Calculated properties

When C on Si's site next to P on Si's site in alpha-quartz SiO2 (space group P3221) (charge 0, spin 1/2, about C1 symmetry, nucleus: O with 1 C at 1.37 Å and 1 Si at 1.63 Å, 1.37 Å from the atom with the most spin) is calculated with HSE (remark: this charge is never the stable one), the principal component of A(¹⁷O) with the smallest absolute value is 1.36 MHz, the ¹⁷O principal hyperfine coupling constant (middle by magnitude) is 2.42 MHz, the largest-magnitude principal value of the ¹⁷O hyperfine tensor is -52.4 MHz and the core correction A_1c to the ¹⁷O Fermi-contact hyperfine coupling is 13.2 MHz.
We ran HSE on an yttrium substitutional on hafnium (YHf) in monoclinic hafnium oxide (space group P21/c) (charge +1, spin 1, about C1 symmetry, nucleus: O with 3 Hf at 2.05 to 2.16 Å, 2.67 Å from the atom with the most spin) (remark: a lower, rearranged state exists) and found that its principal component of A(¹⁷O) with the smallest absolute value is 0.59 MHz, its ¹⁷O principal hyperfine coupling constant (middle by magnitude) is -0.74 MHz, its largest-magnitude principal value of the ¹⁷O hyperfine tensor is -13.5 MHz and its core correction A_1c to the ¹⁷O Fermi-contact hyperfine coupling is 4.17 MHz.